Simulation summary

- Bi4Li4Se3S (Cm): LAK (remark: doubtful: it includes the strain energy of another functional's geometry) mixing energy relative to LiBiS and LiBiSe in the P21/m structure 0.731 meV atom⁻¹
- Bi4Li4SeS3 (Cm): ωB97X (remark: doubtful: it includes the strain energy of another functional's geometry) mixing energy relative to LiBiS and LiBiSe in the P21/m structure 1.453 meV atom⁻¹